Simulation summary

formula	case	theory	remark	Fermi level above the 4H-SiC VBM at which charge states +1 and 0 have equal formation energy [eV]
O vacancy near the SiO2 interface on the polar faces of 4H-SiC (model 3)	2.7 Å from interface 1 on the amorphous SiO2 side, Si-face (0001) 4H-SiC/SiO2 interface, bonded to 2 Si atoms	r²SCAN	one site in one model; one charge is only metastable; the same calculation in HSE06 missed its lab check	-0.22